Simulation summary

RPBE//r2SCAN+rVV10 predicts that the etch step (*Si)(*SiH)Si(OH)2 + OH(g) → Si-O-Si, with the radical bridging the two atoms whose bond has parted (OH• breaking the Si-Si chain bond; once the site has reacted with 1 H2O) on Si(110), with one H on each top Si atom (1.25 nm² cell) (remark: not checked against measurements) has a reaction energy with the separated reactants as the zero of energy of -1.83 eV.
r2SCAN+rVV10 with HSE06 band edges + a hydrogenic model with r2SCAN's band mass gives interstitial Au in rock-salt PbSe (Fm-3m) (remark: a lower state may be missing; spin-orbit coupling matters here, and is left out; less sure for a partly filled d or f shell; this method missed its lab check) an E(+1/0) - E_VBM of 0.72 eV and a donor ionization energy (+1/0) of 0.00 eV.
LAK on r2SCAN geometries gives GaSb (F-43m) with Te replacing 3.12% of the Sb atoms (5.5×10²⁰ cm⁻³) (periodic impurity array (q = 0), undoped r2SCAN+rVV10 latt. params., w/o SOC) (remark: not checked against measurements) a ratio of doped to pristine band group velocity at the Fermi level, with supercell folding corrected for of 0.97, a spectral weight of the unfolded band at the Fermi surface of 91 %, a site-projected band weight on Te (Fermi surface) of 3.7 % and a fraction of the band on the replaced host atom prior to doping, at the Fermi surface of 1.6 %.
r2SCAN+rVV10 predicts that the band of the antisymmetric C-H stretch of CH3 bonded to N (the 3rd highest in wavenumber of 3 such; 6 modes per cell) at the reacting site after the step Si-H* + Hf(NMe2)4 → Si-Hf(NMe2)3* + HNMe2 on H-passivated 4H-SiC(0001) with one H per top-layer Si atom (simulation cell of 1.0 nm²) (remark: the product may have lower forms) has a harmonic wavenumber of the lowest mode in the band of 2983 cm⁻¹ and a harmonic vibrational frequency of the band's highest mode of 2992 cm⁻¹.
r²SCAN gives a V_Ge center in α-quartz GeO2 (net magnetization 1 μB (q = -3), 0 μB (q = -4)) (remark: one charge is never the lowest (negative U); an unsure charge correction; from an extrapolated curve; such values missed their lab check) a Franck–Condon relaxation energy in charge state -3 after a vertical transition from charge state -4 of 1.52 eV.
rev-vdW-DF2 on r2SCAN+rVV10 geometries predicts that one N2 molecule in amorphous-phase Nb2O5 (site of lowest insertion energy in one supercell, nearest atom of the unperturbed glass 2.77 Å from its center, tightest contact N–O 2.78 Å) (remark: not checked against measurements; a learned potential made the glass) has a solution energy E_sol (gas-phase reference, negative = bound) of -0.16 eV.
r2SCAN ΔSCF on r2SCAN+rVV10 geometries predicts that a C atom (bonded to 3 H and N; one of 4 alike) of intact adsorbed Hf(NEtMe)4 on bare, unpassivated (10-10) AlN (θ = 0.59 nm⁻²) (remark: not checked against measurements; partly dissociated, with a bond stretched by over 18%; at best metastable, as a reacted form is lower) has a carbon 1s core-electron binding-energy shift relative to C bonded to 3 H and N in gaseous Hf(NEtMe)4, averaged over 4 such atoms of -0.49 eV, an initial-state contribution to the C 1s core-level binding-energy shift relative to C bonded to 3 H and N in gaseous Hf(NEtMe)4, averaged over 4 such atoms of 0.83 eV and a C 1s core-level shift, final-state (screening) term, referenced to the average over 4 C bound to 3 H and N in gaseous TEMAH of -1.32 eV.
r²SCAN gives Ti on Zn's site in zinc-blende ZnSe (F-43m) (net spin 0 μB at charge +2 and 1 μB at charge +1) (remark: such energies were too low in their lab check) an Eem^vert (e⁻ capture, initial q = +2) of 1.23 eV, a vertical photoionization energy for electron emission from charge state +1 of 1.86 eV and a Franck-Condon photoionization energy for hole release from charge +2 of 0.65 eV.
harmonic transition-state theory on r2SCAN+rVV10//rev-vdW-DF2 predicts that the surface reaction BH3(ads) + F(ads) → BH2(ads) + HF(ads) on Mo(321) bearing 10.8 preadsorbed F per nm² (A = 1.11 nm²) (remark: the same calculation in rev-vdW-DF2 missed its lab check on clean surfaces' barriers) has a log10 of the backward rate constant in site⁻¹ s⁻¹ at 300 °C and unit coverages of 9.4.
r²SCAN gives a Zn atom (bonded to 4 O; to 5 O without the defect; 2.86 Å from the defect) at interstitial H (charge -1; as H on metal; nearest metals Ga at 1.6 Å, In at 2.1 Å, Zn at 2.9 Å, Zn at 3.4 Å and Zn at 3.4 Å) in amorphous phase of In-Ga-Zn-O with 1:2:1 cation stoichiometry (remark: not checked against measurements; a learned potential made the glass; usually not the lowest form at this charge; includes a lasting rearrangement of the glass; without the cell's charged background, about 0.2 eV higher per unit of positive charge; with the core hole its sign may differ) a Zn 1s binding energy shift in the initial-state approximation, relative to the Zn mean in the pristine film of -0.20 eV and an initial-state Zn 1s core-level binding energy shift relative to the same atom in the defect-free structure of 0.11 eV.
r2SCAN+rVV10 on r2SCAN geometries gives one impact of a neutral 15 eV Ar atom on amorphous SiO2 with Si-CH3 at a density of 4.1 nm⁻² (incident along the normal, on a line that passes 0.98 Å from H 1.2 Å above the top and 1.54 Å from H 1.4 Å above the top, slab at 0 K) (remark: not checked against measurements; a longer run might end differently; one trajectory, not a mean; a learned potential made the glass; too near zero to tell its sign) a residual energy change of the relaxed slab with the Ar and everything it emitted, at rest, versus the pristine slab and the isolated projectile of 0.03 eV.
LAK on r2SCAN geometries predicts that a Ga atom (bonded to 5 O; to 4 O without the defect; 3.47 Å from the defect) at an O vacancy holding two H (charge +2; as one H on metal and a hydroxyl; the missing O was bonded to 1 Ga and 3 Zn; nearest metals Ga at 1.8 Å, Zn at 1.9 Å, Zn at 2.5 Å, Ga at 3.2 Å and Zn at 3.2 Å) in amorphous Ga-Zn oxide (Ga:Zn = 1:5) (remark: such values missed their lab check; a learned potential made the glass) has a ⁷¹Ga quadrupolar coupling constant C_Q of 9.3 MHz.
B3LYP-D4/C-PCM gives the second transition state of attack by aqueous H3PO4 with H3O⁺ on the SiCN model cluster Si(CH3)(OH)2-NHSiH3 (Si–N cleavage pathway) (3 further explicit waters, etchant at 1 mol/L, its parts already together, associative path; at this point: Si-N breaks) an interatomic distance r(Si-N) for the bond to the departing group of 2.676 Å and an absolute value of the imaginary frequency of 73 cm⁻¹.
r2SCAN+rVV10 predicts that an MFM capacitor at V = 0 (film: Pca21 Hf0.5Zr0.5O2 (001), both electrodes: IrO2 (100) with O termination) (8 cation planes thick, ordered alloy, rutile IrO2 strained to fit the film, abrupt single-domain model, polarization counted from cubic fluorite, with 1/2 N added for each outermost cation at its top interface, polarized away from the top interface, planes counted from the interface that the polarization points away from) (remark: not checked against measurements; an electrode reconstructed) has a N(EF) in cation plane 7 of 0.0025 per eV per cation and a N(EF) in cation plane 8 of 0.044 per eV per cation.
r2SCAN+rVV10 gives a free-standing (001) film of 4 cation layers cut from polar orthorhombic (Pca21) Hf0.5Zr0.5O2 (polar axis c, Hf and Zr in alternate planes, with 2 H2O taken up on each face per 26 Å² cell) (remark: not checked against measurements) an energy of the parent bulk crystal relative to the bulk monoclinic (P21/c) phase of 39.3 meV per cation.
r2SCAN on HSE06 geometries gives the La_Al–Mg_Al center in alpha-Al2O3 (R-3c) (q = 0, S = 1/2, approximately C1 symmetry) a total aluminum spin population of -0.01 electrons, a total lanthanum spin population of 0.04 electrons, a total magnesium spin population of 0.00 electrons and a total oxygen spin population of 0.97 electrons.
HSE06 on r2SCAN geometries gives a Ga atom (neighbours O at 1.82, 1.83 and 1.92 Å; nearest metal Zn at 2.85 Å; 1.75 Å from the defect) with the most spin in its sphere at an O vacancy holding one H (charge 0; as H on metal; the missing O was bonded to 1 In, 1 Ga and 1 Zn; nearest metals In at 1.5 Å, Ga at 1.8 Å, Zn at 2.2 Å, Zn at 3.4 Å and Zn at 3.5 Å) in low-density a-InGaZnO4 model with ρ = 5.24 g·cm⁻³ (remark: a learned potential made the glass; this form is never the stable one in HSE06) a Ns↑ − Ns↓ in the atom's PAW sphere of 0.073 electrons, a p-electron spin moment of the atom within its PAW sphere of 0.081 electrons and a local d spin magnetization in the PAW sphere of 0.015 electrons.
LC-ωPBE-D3(BJ)/SMD//B3LYP-D4 gives HF2⁻-mediated Ge–O bond scission in the GeO2 model cluster Ge(OH)3-OGe(OH)3 in water (microsolvated with 1 extra H2O, 1 mol·L⁻¹ etchant, associative (via adduct)) (remark: this method missed its lab check; with so few waters the separated reactants lie too high, so the etchant seems too reactive) a ΔG(separated reactants → reactant complex) at 25 °C of 1.9 kJ mol⁻¹, a ΔG_TS1 relative to the sum of the isolated reactants (Ge–F bond making, T = 25 °C) of 20.9 kJ mol⁻¹, a relative free energy ΔG of the adduct IM1 at 25 °C (separated reactants taken as zero) of 11.4 kJ mol⁻¹, a G_rel of intermediate 2 (adduct, 25 °C, reference: reactants at infinite separation) of 17.1 kJ mol⁻¹, a free energy of the third transition state (Ge-O bond breaking) with respect to the isolated reactants at 25 °C of 27.6 kJ mol⁻¹ and a relative free energy of the product complex (PC) at 25 °C, with the sum of the isolated reactants set to zero of -14.5 kJ mol⁻¹.
LDA gives tetragonal (P42/nmc) HfO2 with La on 3.12% of the cation sites, Y on 3.12% of the cation sites and compensating vacancies on 1.56% of the O sites (stress-free, one quasi-random Hf30LaYO63 cell) (remark: the same calculation in r2SCAN+rVV10 missed its lab check; the tetragonal cell is distorted, and is tetragonal only on average) a mean strain-clamped static permittivity, electronic plus ionic of 27.9, a lowest principal static dielectric constant at constant strain of 21.9, an ε2^S (static, ε1^S ≤ ε2^S ≤ ε3^S, principal values) of 29.7 and a highest principal component of the static clamped-strain permittivity of 32.2.
HSE06 on r2SCAN geometries predicts that an O atom (bonded to 1 In, 1 Ga and 1 Zn at 1.80 to 2.11 Å) in amorphous In-Ga-Zn oxide (In:Ga:Zn = 2:3:1) (defect-free, quenched sample 8) (remark: such values missed their lab check; a learned potential made the glass) has a C_Q(¹⁷O) of 3.69 MHz.
HSE06 predicts that a Sc_Y center in rhombohedral YOF (R-3m) (remark: less sure for a partly filled d or f shell; a charge may not be stable; the carriers may be the host's own; the host's gap may be too narrow) has an acceptor ionization energy (0/−1) of 6.21 eV, an E_CBM - E(0/−1) of 0.43 eV, an E(−1/−2) - E_VBM of 6.22 eV and an E_CBM - E(−1/−2) of 0.42 eV.
r²SCAN gives an O atom (bonded to 1 In and 3 Zn; 3.20 Å from the defect) at interstitial H (charge -1; as H on metal; nearest metals Zn at 1.6 Å, Zn at 2.4 Å, Zn at 2.4 Å, Zn at 2.7 Å and Zn at 3.2 Å) in indium zinc oxide (amorphous, 1 In per 3 Zn) (remark: not checked against measurements; a learned potential made the glass; usually not the lowest form at this charge; includes a lasting rearrangement of the glass; without the cell's charged background, about 0.2 eV higher per unit of positive charge; with the core hole its sign may differ) an O 1s binding energy shift in the initial-state approximation, relative to the O mean in the pristine film of 0.41 eV and an initial-state O 1s core-level binding energy shift relative to the same atom in the defect-free structure of 0.24 eV.
r2SCAN+rVV10 gives antipolar orthorhombic (Pbca) Hf0.5Zr0.5O2 with Mg on 3.12% of the cation sites and compensating vacancies on 1.56% of the O sites (clamped to the polar phase's (001) plane at +1% biaxial strain, in its own lowest orientation, one quasi-random Zr16Hf15MgO63 cell) an ECN(O) of 3.4 and a d_mean(O), bond length of 2.141 Å.
r2SCAN+rVV10 with HSE06 band edges predicts that O on S's site in Ge4Se3S (P-1) (an ordered alloy, in the growth that favours it most, with chemical potentials relative to the elements of -2.85 eV for O and -0.6 eV for S) (remark: not checked against measurements) has a defect formation energy of the 0 charge state for EF at the valence band edge of 1.14 eV and a formation energy for EF in the middle of the band gap of 1.14 eV.